Simulation summary

When Na2HgO2 (No. 139) is calculated with r2SCAN shifted to the HSE06 gap, the refractive index extrapolated to infinite wavelength is 1.94, the high-frequency dielectric constant ε∞ is 3.78, the refractive index at 589 nm is 2.01, the optical anisotropy Δn in the long-wavelength limit is 0.402, the birefringence at a wavelength of 589 nm is 0.458 and the Abbe number Vd is 18.

We ran DFT-r2SCAN on La4Ni3Ge8 (Pmm2) and found that its mean Bader effective charge QB of La is 1.51 e, its mean Bader effective charge QB of Ni is -0.45 e and its mean Bader effective charge QB of Ge is -0.58 e.